DFT results

| Formula | Symmetry | Functional | Directional harmonic mean hole mass ⟨1/m_h*⟩⁻¹ [mₑ] |
|---|---|---|---|
| Cd2Al2Se5 | P-3m1 | r2SCAN+D3(BJ) | 0.735 |